Simulation summary

crystal  symmetry  system  functional  remark  result
elementary step TiF<sub>4</sub>* → TiF<sub>3</sub>* + F* on the Al termination of Al<sub>3</sub>Ti(110) at 17.1 nm⁻² H precoverage  -  1.4 nm² cell  r²SCAN+rVV10//rev-vdW-DF2  the same calculation in rev-vdW-DF2 missed its lab check on clean surfaces' barriers; the layer rearranges into a higher form than its reference, and a lower one may exist; the search may have missed a lower arrangement of the layer; it binds differently on the clean surface  energy of the transition state less that on the clean surface, both relative to the gas 0.42 eV
regular Ge-Ge bond with added O near the interface of nitrided GeO<sub>2</sub> on Ge(001)  -  1.1 Å into the Ge from interface 2  HISS  one site in one model; one charge is only metastable; the defect moves or rebonds away from this site; the same calculation in HSE06 missed its lab check  transition level above valence band of Ge (+1/0) -1.30 eV
NiSi<sub>2</sub>  No. 225  Zn incorporated on the Ni sublattice (ZnNi)  r2SCAN meta-GGA  not checked against measurements  solution energy (against bulk Zn and bulk Ni) 3.38 eV
rutile TiO2 with 1 V for Ti and 1 N for O in 16 formula units  -  lowest arrangement found, stress-free, space group Cm, the ideal rutile cell's axes a ≤ b, single domain at 0 K and fixed strain  DFT-LDA  the same calculation in r2SCAN+rVV10 missed its lab check; the cell is polar, so this may be a frozen ferroelectric's response; undoped rutile TiO2 comes out much too soft  permittivity between fields of ±1 MV/cm (along c) 223; polarization induced by 1 MV/cm (along c, in the stiffer sense) 16.90 μC/cm²; energy density stored at 1 MV/cm (along c, in the stiffer sense) 7.63 J/cm³; polarization induced by 1 MV/cm (along c, in the softer sense) 22.40 μC/cm²; energy density stored at 1 MV/cm (along c, in the softer sense) 10.72 J/cm³
amorphous H<sub>12</sub>Si<sub>108</sub> (a-Si:H, 10 at.% H)  -  reaction Si-H + CH3OH → Si-OCH3 + H2 of one molecule with one Si-H bond, at one 1.5 Å bond picked for a low transition state, with the attacked Si bonded to H at 1.50, Si at 2.35, Si at 2.45 and Si at 2.49 Å, and the leaving H to 1 Si  PBE0-D3(BJ) on r²SCAN+rVV10 geometries  barely checked against measurements; a learned potential made the glass; other bonds change too; some cells of the glass have a lower form; probably about 0.2 eV too low, to judge by coupled cluster on molecules; counted from a lower form of the glass  transition-state energy (relative to the free gas and the empty glass) 1.22 eV
ordered Ga<sub>0.25</sub>Al<sub>0.75</sub>P  No. 215  Sc incorporated on the Ga sublattice (ScGa), an ordered alloy  HSE06 hybrid DFT  -  distance from the Sc atom to its nearest neighbour, P (charge 0) 2.51 Å; displacement of the Sc atom from the lattice site (charge 0) 0.01 Å
Si3N4 on the polar faces of Al0.25Ga0.75N  -  Si atom (bonded to 4 N at 1.69 to 1.81 Å; 1.7 Å from the defect's centre; 3.0 Å into the amorphous Si3N4 from the interface at the N face (000-1) of Al0.25Ga0.75N) at an N vacancy (charge +3; 4.0 Å into the amorphous Si3N4 from the interface at the N face (000-1) of Al0.25Ga0.75N) in a stack  r²SCAN ΔSCF on HSE06 geometries  atoms' shifts narrowly missed their lab check; one small model of the interface; the frozen core made Si's shifts 12% too large in test molecules  core-level Si 2p binding-energy shift (relative to the mean line inside the amorphous Si3N4 without the defect) 1.10 eV
sinoite (Si<sub>2</sub>N<sub>2</sub>O)  -  Sc incorporated on the Si sublattice (ScSi), charge +1, spin 1, about C1 symmetry, nucleus: Si with 1 O at 1.59 Å and 3 N at 1.70 to 1.73 Å, 4.38 Å from the atom with the most spin  r²SCAN on HSE06 geometries  the isotropic part lacks core polarization  isotropic ²⁹Si hyperfine coupling a 12.6 MHz; axial ²⁹Si hyperfine coupling b (A∥ = a + 2b) -0.13 MHz
surface reaction Ni(C<sub>2</sub>H<sub>5</sub>)Cl* + H* → NiCl* + C<sub>2</sub>H<sub>6</sub>* on the Al-terminated NiAl(100) surface  -  -  harmonic transition-state theory on RPBE//rev-vdW-DF2  -  log10 of the forward rate constant in s⁻¹ (200 °C, per site at unit coverages) 3.8; log10 of the forward rate constant in s⁻¹ (300 °C, per site at unit coverages) 5.5; log10 of the forward rate constant in s⁻¹ (400 °C, per site at unit coverages) 6.7; log10 of the backward rate constant in s⁻¹ (300 °C, per site at unit coverages) 4.1
amorphous In-Ga mixed oxide with a molar In-to-Ga ratio of 1:5  -  O atom (bonded to 3 Ga; 3.64 Å from the defect) at interstitial H (charge -1; as a hydroxyl; nearest metals Ga at 2.5 Å, Ga at 2.5 Å, Ga at 2.6 Å, Ga at 2.6 Å and Ga at 3.0 Å)  r2SCAN meta-GGA  such values missed their lab check; a learned potential made the glass; metals trap two of the electrons, and in HSE06 such forms are almost never as stable as charge +1  quadrupole coupling C_Q of ¹⁷O 5.17 MHz; field-gradient asymmetry η 0.28
adsorbate-free Co(0001)  -  C atom (in CH3; bonded to 3 H, and to 3 Co of the surface; one of 3 alike) of the adsorbed product of the step AlMe* → Al* + Me* (earlier: AlMe3 monomer dissociates at its bond to Me, then the fragment gives Me to the face), coverage 1.19 per nm²  r²SCAN on r²SCAN+rVV10 geometries  the product may have lower forms  Bader charge of C (ground state) -0.50 e; Bader charge of C (with the core hole, counting its charge) -1.22 e; adsorbate's gain of Bader electrons with the core hole (which overstates the charge transfer) 0.71
F_i point defect near the interface of a-Al<sub>2</sub>O<sub>3</sub> on a-InGaZn<sub>4</sub>O<sub>7</sub>  -  5.3 Å into the amorphous Al2O3 from interface 1, bonded to 2 Al at charge +1, bonded to 1 Al at charge -1, Fermi level at the VBM of amorphous InGaZn4O7, against F2 molecules  HSE06 hybrid DFT  one site in one model; its depth differs with its charge; not checked against measurements  formation energy (charge -1) 0.33 eV
SiCH3 adsorbate on RhSi(011) in the MnP structure type (axis setting b < a < c), Si-terminated and precovered with 13.9 F atoms per nm²  -  1.58 nm² cell  optB88-vdW//rev-vdW-DF2  the same calculation in rev-vdW-DF2 missed its lab check on clean surfaces; the surface itself rearranges; the layer rearranges into a lower form than its reference; an adsorbed state may be short-lived; the search may have missed a lower arrangement of the layer; may include a further rebuilding of the surface; the layer is metastable  formation energy (against CH4(g), SiH4(g) and H2(g)) 0.09 eV; change in adsorption energy from the clean surface (positive if weaker) 0.52 eV
GaN(0001), with OH on three in four of the top Ga atoms and H2O on the rest  -  recoil ejection of N from the surface, kick along the outward normal to the N atom, which has 4 N-Ga bonds to the surface and lies 2.95 Å below the highest atom, 1.05 nm² cell at 0 K  r²SCAN molecular dynamics  not checked against measurements; from the kinematics of one elastic head-on hit from behind, so not a sputtering threshold  minimum He ion energy to give the threshold recoil 16.8 eV; minimum Ne ion energy to give the threshold recoil 12.0 eV; minimum Ar ion energy to give the threshold recoil 15.1 eV; minimum Kr ion energy to give the threshold recoil 23.7 eV; minimum Xe ion energy to give the threshold recoil 33.4 eV; minimum electron energy to give the threshold recoil 69.6 keV
InGaZnO<sub>4</sub>  -  PKA on the O sublattice, layered, Ga/Zn-ordered structure, axes b < a < c, bonded to 1 Ga and 3 In, 182-atom cell at 0 K, kicked along [-0.93 1 -0.13], 51° from pointing at a bonded neighbour, on a line that passes 0.7 Å from the O atom 3.3 Å ahead, one trajectory after a recoil of 20.6 eV  RPBE on r²SCAN geometries  not checked against measurements  energy stored in the relaxed damage 5.89 eV
zinc blende GaAs  -  As-site vacancy neighboring Si incorporated on the As sublattice (VAs–SiAs), charge +1, spin 1/2, about Cs symmetry, nucleus: Ga with 3 As at 2.45 to 2.46 Å, with the most spin  HSE06 hybrid DFT  this charge is never the stable one; the isotropic part lacks core polarization  principal ⁶⁹Ga hyperfine value (smallest in size) 717 MHz; principal ⁶⁹Ga hyperfine value (middle in size) 717 MHz; principal ⁶⁹Ga hyperfine value (largest in size) 927 MHz
hydroxylated monoclinic HfO<sub>2</sub> (001) with a bridging OH density of 7.6 nm⁻²  -  reaction O-H* + O-TiCl3* → (O)2TiCl2* + HCl (later ligand exchange; following O-H* + TiCl4 → O-TiCl3* + HCl; the grafted Ti is bonded to two O and one OH of the surface), 1.06 nm² cell  RPBE//r²SCAN+rVV10  r2SCAN+rVV10 missed its lab check on barriers; no saddle was found  activation barrier 1.34 eV
MgF<sub>2</sub>(110) facet  -  ligand transfer F* + SiCl3(CH3) → Cl* + SiFCl2(CH3), which hands Cl to a top Mg atom (originally bonded to 5 F), 1.58 nm² cell  r²SCAN+rVV10  -  zero-point correction to the activation barrier (from the adsorbed state) 0.00 eV; zero-point correction to the transition-state energy (relative to the separated reactants) 0.02 eV; zero-point correction to the adsorption energy before reaction 0.02 eV
amorphous multicomponent oxide with In, Ga and Zn cations in a mole ratio of 2:3:1  -  O atom (neighbours Ga at 1.86 Å (which has 4 O), In at 2.05 Å (5 O), Ga at 2.23 Å (5 O)), defect-free, quenched sample 6  r²SCAN ΔSCF  not checked against measurements; a learned potential made the glass  core-level O 1s binding-energy shift (relative to its element's mean in the defect-free film) 0.12 eV
In_i point defect near the interface of a-HfO<sub>2</sub> on a-In<sub>3</sub>GaZn<sub>2</sub>O<sub>8</sub>  -  2.3 Å into the amorphous In3GaZn2O8 from interface 1, bonded to 5 O at charge +3, bonded to 1 In + 4 O at charge +1  TASK  one site in one model; the glass itself may hold the carrier; includes a wider rearrangement of the stack; the same calculation in HSE06 missed its lab check  transition level above valence band of amorphous In3GaZn2O8 (+3/+1) 1.46 eV
hydroxylated α-cristobalite SiO<sub>2</sub>(101) with 4.9 single silanols per nm²  -  reaction O-SiH2Me* + O3 → O-SiH2(OOOMe)* (oxidant's insertion; following O-H* + SiH3Me → O-SiH2Me* + H2; the grafted Si is bonded to one O of the surface), 1.63 nm² cell  transition-state theory on rev-vdW-DF2//r²SCAN+rVV10  not checked against measurements; a lower path may exist; one determinant describes ozone poorly  log10 of the rate of crossing the barrier in s⁻¹ (from the gas at 1 Torr, per free site, 100 °C) -5.8; log10 of the rate of crossing the barrier in s⁻¹ (from the gas at 1 Torr, per free site, 200 °C) -4.2; log10 of the rate of crossing the barrier in s⁻¹ (from the gas at 1 Torr, per free site, 300 °C) -3.2; log10 of the rate of crossing the barrier in s⁻¹ (from the gas at 1 Torr, per free site, 400 °C) -2.4; log10 of the rate constant of crossing the barrier in s⁻¹ (from the adsorbed state, 100 °C) 1.7; log10 of the rate constant of crossing the barrier in s⁻¹ (from the adsorbed state, 200 °C) 3.8
amorphous In-Ga mixed oxide with a molar In-to-Ga ratio of 3:1  -  O atom (bonded to 3 In and 1 Ga; 2.60 Å from the defect) at an O vacancy holding one H (charge -1; as H on metal; the missing O was bonded to 4 In; nearest metals In at 2.0 Å, In at 2.3 Å, In at 2.3 Å, In at 2.3 Å and In at 3.6 Å)  HSE06 on r²SCAN geometries  such values missed their lab check; a learned potential made the glass; it may ionize in a larger cell; metals trap two of the electrons, and in HSE06 such forms are almost never as stable as charge +1  quadrupole coupling C_Q of ¹⁷O 2.05 MHz
ordered Hf<sub>0.5</sub>Zr<sub>0.5</sub>O<sub>2</sub>  No. 65  P incorporated on the O sublattice (PO), on the 4g site with 1 Hf + 2 Zr neighbours at a mean 2.10 Å  HSE06 hybrid DFT  an unsure finite-size correction; the host's gap may be too narrow; not checked against measurements  transition level above valence band (+7/+5) 2.24 eV; transition level below conduction band (+7/+5) 3.12 eV
bixbyite In<sub>2</sub>O<sub>3</sub>  No. 206  Ti incorporated on the In sublattice neighboring Si incorporated on the In sublattice (TiIn–SiIn), charge +2, on the In site with 6 O at 2.13 to 2.23 Å  r2SCAN meta-GGA  -  Bader charge of O (one atom 1.1 Å from the defect's centre) -1.49 e; Bader charge of O (one atom 1.6 Å from the defect's centre) -1.20 e; Bader charge of O (one atom 2.3 Å from the defect's centre) -1.49 e; Bader charge of O (one atom 2.5 Å from the defect's centre) -1.49 e; Bader charge of O (one atom 2.7 Å from the defect's centre) -1.26 e; Bader charge of O (one atom 2.8 Å from the defect's centre) -1.27 e